First-principles data

crystal & space group & method & result \\
\hline
AuScS$_2$ & #156 & r²SCAN & calculated smallest direct gap 1.556 eV \\
InAl3P3Sb & Pmm2 & LDA & volume 23.1 Å³/atom \\
AgCu$_2$Ba$_3$O$_6$ & #12 & HSE06 & density of states within about 0.4 eV of the Fermi level 0.140 states/eV per atom; energy of mixing from BaCuO2 and BaAgO2 in the P4/mmm structure -19.73 meV/atom \\
MgZrNi2 & Fm-3m & r²SCAN+rVV10 & density of states within about 0.2 eV of the Fermi level 0.684 states/eV per atom; mean Fermi velocity 4.864 10⁵ m/s \\